Computed values

Compound	Space group	Case	Method	Remark	Result
magnesia (MgO)	-	(V_O + Li_Mg) complex, charge 0, spin 1/2, about C4v symmetry, nucleus: O with 5 Mg at 2.06 to 2.10 Å and 1 Li at 2.15 Å, 4.78 Å from the atom with the most spin, mean of 4 alike	hybrid DFT (HSE06)	-	p-orbital spin population in the atom's PAW sphere 0.009 electrons
hafnium metal (Hf)	#194	silver hopping between interstitial positions	PBEsol on r2SCAN geometries	not checked against measurements; too small to resolve in some methods; activation energies built on it missed their lab check	3D migration barrier 0.14 eV
single O vacancy in the near-interface region of an amorphous SiO2/(-201)-oriented β-Ga2O3 structure	-	3.0 Å into the amorphous SiO2 from interface 1, at a site bonded to 2 Si	hybrid DFT (HSE06)	one site in one model	net spin moment, q = +2 0.00 Bohr magnetons; shortest Si–Si internuclear distance across the vacancy with defect charge q = +2 4.58 Å
SiCl2F* → SiClF* + Cl* on Si-terminated HfSi(210) (b < c < a)	-	-	RPBE//rev-vdW-DF2	-	activation barrier relative to the adsorbed reactant 0.08 eV